Calculated properties

compound, system, functional, remark, result
one Bi interstitial in carbon-doped oxide (SiCOH) with one in four bridges being CH2, "charge 0, mean over cells", DFT-r2SCAN, the glass is a bond-switching model; charge or spin leaves the guest in some cells; a saddle is unconfirmed, "QTAIM charge of Bi at the transition state of migration 0.22 e; net spin moment at the migration saddle point 2.3 μB; d_min(Bi–X), X = any atom, migration saddle point 2.41 Å; host strain energy at the saddle point of the hop 1.14 eV"
one Bi atom on free-standing graphene with a six-atom hole (one ring) whose 6 rim atoms are replaced by N, where it lands, r2SCAN+rVV10, -, Bi Bader charge 1.12 e; Hirshfeld-partitioned spin magnetization on Bi 0.00 μB; net spin magnetization 0 μB; shortest Bi-N distance 2.38 Å
one Bi atom dissolved in the fluorosilicate dielectric (SiOF) with 7% F, "charge +3, mean over cells' lowest sites", DFT-r2SCAN, the glass is a bond-switching model, Bi Bader charge 2.15 e; net spin magnetization 0 μB
"single Bi atom on Se-deficient freestanding monolayer 1T-PtSe2, one Se atom removed from the top surface", where it lands from below, r2SCAN+rVV10, -, Bi Bader charge 0.77 e; Hirshfeld-partitioned spin magnetization on Bi 0.42 μB; net spin magnetization 1 μB; shortest Bi-Se distance 2.63 Å; shortest Bi-Pt distance 2.74 Å
"single Bi atom on S-deficient freestanding monolayer 1T-PtS2, one S atom removed from the top surface", where it lands from above, r2SCAN+rVV10, -, Bi Bader charge 0.78 e; Hirshfeld-partitioned spin magnetization on Bi 0.18 μB; net spin magnetization 1 μB; shortest Bi-Pt distance 2.69 Å
lone bismuth atom on a free-standing one-layer 1H-MoS2 membrane with a top-side S vacancy dimer, where it lands from above, r2SCAN+rVV10, -, Bi Bader charge 0.29 e; Hirshfeld-partitioned spin magnetization on Bi 0.18 μB; net spin magnetization 1 μB; shortest Bi-Mo distance 2.81 Å
one Bi atom on a free-standing InSe monolayer missing one Se atom from its upper face, where it lands from below, r2SCAN+rVV10, -, Bi Bader charge 0.34 e; Hirshfeld-partitioned spin magnetization on Bi 0.79 μB; net spin magnetization 1 μB; shortest Bi-Se distance 2.66 Å; shortest Bi-In distance 2.86 Å
Bi_i in amorphous W2N, "relaxed from the largest voids, mean over sites", DFT-r2SCAN, a learned potential made the glass, "net Bader charge on Bi in the relaxed resting position -0.09 e; atoms-in-molecules (AIM) volume of Bi at its stable site 23.1 Å3; μ(Bi) at the equilibrium site 0.0 μB; shortest Bi–X distance (X = any atom), relaxed geometry 2.77 Å"